Computed values

formula & space group & case & theory & remark & result \\
\hline
YAl2 & I41/amd & - & r2SCAN meta-GGA & - & mean density of states in a window of roughly ±0.4 eV centred on E_F 0.486 states/eV per atom \\
Pb4Ag3LiTe4F4 & I-42m & - & vdW-DF-cx & doubtful: it includes the strain energy of another functional's geometry & enthalpy of mixing ΔH_mix from the P4/nmm end members AgPbTeF and LiPbTeF -0.091 meV per atom \\
AgAu & P-6m2 & - & DFT-LDA & - & mean density of states in a window of roughly ±0.2 eV centred on E_F 0.294 states/eV per atom; average Fermi velocity 12.71 10⁵ m/s \\
Bi2Ba2O2Te3 & C2/m & (010) facet, d_slab = 4.3 Å & r2SCAN meta-GGA & - & ionization potential (IP) 4.94 eV \\
Pb4SnS3Se2 & Imm2 & Ge substituting for Pb (site 4 of 4), 1 in 12 & r²SCAN+SOC & doubtful: it includes the strain energy of another functional's geometry & substitutional energy 0.92 eV \\
Sc5Sb4S & I4/mmm & (110) facet, d_slab = 5.7 Å & DFT (PBEsol) & - & E_vac − E_F 4.09 eV \\
Rh3IrV12 & Fm-3 & - & mBEEF & doubtful: it includes the strain energy of another functional's geometry & enthalpy of mixing ΔH_mix from the Pm-3n end members V3Ir and V3Rh -0.025 meV per atom \\
Ti2NbGe6 & C222 & (001) surface, 6.7 Å film & PBEsol+DMFT & - & maximum dynamically screened moment of a d shell in the paramagnetic state 0.279 μB; largest instantaneous d-electron local moment 1.740 μB; quasiparticle mass enhancement factor m*/m_b 1.149 \\
Ga2In3N2Sb3 & C2 & - & r2SCAN meta-GGA & - & atomic volume 23.4 A^3/atom \\
CuKCs4O2S & P4/mmm & - & r2SCAN meta-GGA & - & atomic volume 33.8 A^3/atom \\
PtCo2 & I41/amd & (001) facet, d_slab = 21.9 Å & N12 & - & E_vac − E_F 4.75 eV \\
ZnHgBeTe3 & Imm2 & (010) facet, d_slab = 8.5 Å & r2SCAN meta-GGA & - & ionization potential (IP) 5.15 eV \\
ZrScMg & I4mm & (110) facet, d_slab = 11.3 Å & HSE06 hybrid DFT & - & E_vac − E_F 3.43 eV \\
MoAgCuTe4 & P222 & - & r²SCAN+rVV10 & - & atomic volume 30.0 A^3/atom \\
CoMoTi2 & P4/mmm & - & r2SCAN meta-GGA & - & atomic volume 14.5 A^3/atom \\
Ba7SrGe4As8 & P1 & - & r2SCAN meta-GGA & - & onset of the high-absorption region (α ≥ 10/μm) 1.449 eV; optical reflectivity at a wavelength of 589 nm 37.04 %; refractive index at 589 nm 3.581; imaginary part of the refractive index at 589 nm 1.329; refractive index at 193 nm 1.439; imaginary part of the refractive index at 193 nm 1.987 \\
Sc4Pd2AgIn & R-3m & neutral Pd vacancy, 32-atom cell, from the pure elements & HSE06 hybrid DFT & doubtful: it includes the strain energy of another functional's geometry & E_f 2.92 eV \\
HfMoO4 & Cmmm & - & DFT (PBEsol) & - & atomic volume 11.9 A^3/atom \\
TiPtAu & P4/nmm & - & PBEsol+DMFT & - & calculated E_gap 0.00 eV \\
RbK2P & Fm-3m & - & DFT (PBEsol) & - & lowest zone-center optical phonon frequency (negative if imaginary) 70.98 cm^-1 \\
RhTaO4 & P2/c & neutral O vacancy (next to 1 Rh and 2 Ta), 48-atom cell, from the pure elements & r²SCAN+D3(BJ)-ATM & - & E_f 5.01 eV \\
InAgCa2 & Fm-3m & Au on the Ag site, site fraction 1/8 & PET-OMAD-S (machine-learned potential) & - & substitutional energy -0.77 eV \\
Co5NiIn2 & I4/mmm & - & HSE06 hybrid DFT & doubtful: it includes the strain energy of another functional's geometry & enthalpy of mixing ΔH_mix from the Pm-3m end members Ni3In and Co3In 29.09 meV per atom \\
In3YLa2SeS5 & Cm & - & r2SCAN meta-GGA & - & hole effective mass (harmonic mean over directions) 0.363 mₑ; enthalpy of mixing ΔH_mix from the C2/m end members La2YIn3S6 and La2YIn3Se6 -2.035 meV per atom \\